r²SCAN run on NbTiO4 (space group I41md), (110)-oriented surface, 9.4 Å film finished: surface formation energy = 0.88 J/m2
HSE06 run on SrPdCuGe2 (space group I-4m2), (100) surface, 8.6 Å film (remark: doubtful: it includes the strain energy of another functional's geometry) finished: surface formation energy = 1.00 J/m2
PBEsol run on SrBa2S3 (space group P-3m1), (10-10)-oriented surface, 15.2 Å film finished: surface formation energy = 0.96 J/m2
PET-OMAD-S (machine-learned potential) run on In2GeSTe2 (space group I4mm), (110)-oriented surface, 11.8 Å film finished: surface formation energy = 0.19 J/m2
LDA run on Ni6Cu3Sn2Sb (space group P-3m1), (10-10) surface, 10.8 Å film (remark: doubtful: it includes the strain energy of another functional's geometry) finished: surface formation energy = 1.65 J/m2
r2SCAN+SOC run on Pt2W (space group Immm), (010)-oriented surface, 5.9 Å film finished: surface formation energy = 3.18 J/m2
HSE06 run on CoPt5 (space group Cmmm), (010) surface, 5.8 Å film (remark: doubtful: it includes the strain energy of another functional's geometry) finished: surface formation energy = 1.83 J/m2
r²SCAN run on HgCd2SSe2 (space group P3m1), (11-20)-oriented surface, 8.5 Å film finished: surface formation energy = 0.31 J/m2
r²SCAN run on NbY4N5 (space group I4), (110)-oriented surface, 15.8 Å film finished: surface formation energy = 1.82 J/m2
HSE06 run on Mo2Ti3 (space group R-3m), (0001)-oriented surface, 18.3 Å film (remark: doubtful: it includes the strain energy of another functional's geometry) finished: surface formation energy = 2.57 J/m2
BEEF-vdW run on AlZn2Ti5 (space group I4/mmm), (100)-oriented surface, 9.9 Å film (remark: doubtful: it includes the strain energy of another functional's geometry) finished: surface formation energy = 1.82 J/m2
r²SCAN run on VWCr2 (space group Fm-3m), (110) surface, 8.3 Å film finished: surface formation energy = 3.37 J/m2